DFT results

Task: estimate the r²SCAN result for a Ga atom (bonded to 4 O; 3.20 Å from the defect) at an O vacancy (charge +2; the missing O was bonded to 1 In, 1 Ga and 1 Zn; nearest metals Zn at 1.9 Å, In at 2.2 Å, Ga at 2.5 Å, Ga at 3.2 Å and Ga at 3.3 Å) in reduced-density amorphous InGaZnO4 (ρ = 4.75 g cm⁻³) (remark: such values missed their lab check; a learned potential made the glass).
Answer: quadrupole coupling C_Q of ⁷¹Ga 17.6 MHz and field-gradient asymmetry η 0.69